Computed values

crystal, space group, system, functional, remark, result
Ba2Sb2AsP3, P1, -, LAK, doubtful: it includes the strain energy of another functional's geometry, "E_mix (ref. BaSbAs2 and BaSbP2, both C2/m) 6.798 meV/atom"
Fe4Pt4Ni5, I4/m, -, r²SCAN, -, enthalpy of formation -0.21 eV atom⁻¹
In4P3Sb, R3m, "neutral P vacancy (V_P) (site 3 of 3), 32-atom simulation cell", HISS, doubtful, total spin moment m_s of the cell 0.250 μ_B; max. atomic spin moment m_s 0.037 μ_B
WPt12, Im-3, "(001) surface, 3.7 Å film", HSE06, -, work function 5.34 eV
AgSn5, Fmmm, "neutral Sn vacancy (V_Sn) (site 2 of 3), 24-atom simulation cell", HSE06, -, N(E) within ~0.4 eV of E_F 0.389 states/eV per atom
Cs2LiRhCl6, P-3m1, "S-on-Cl substitution (S_Cl), substitution level 1/18", r²SCAN, -, energy of substitution 2.25 eV
Fr2Na3I5, C2/m, -, PET-MAD-S 1.6 (machine-learned potential), without LO-TO splitting, highest Γ-point phonon frequency 155 cm⁻¹
Mg4La2PdAu, Amm2, "Ni-on-Au substitution (Ni_Au), substitution level 1/4", HISS, -, N(E) within ~0.4 eV of E_F 0.460 states/eV per atom